HSE06 run on NbZrHf₂N₄ [I-4m2, tetragonal] (remark: doubtful: it includes the strain energy of another functional's geometry) finished: E_form = -1.61 eV per atom
LDA run on Mg2HgTe3 [Cc] (remark: doubtful: it includes the strain energy of another functional's geometry) finished: E_form = -0.59 eV per atom
PET-MAD-S 1.6 (machine-learned potential) run on ordered Tl₈Al₀.₅Ga₀.₅ [C2/m, monoclinic] finished: E_form = 0.07 eV per atom
LDA run on TaCo2B4 [Immm] (remark: doubtful: it includes the strain energy of another functional's geometry) finished: E_form = -0.60 eV per atom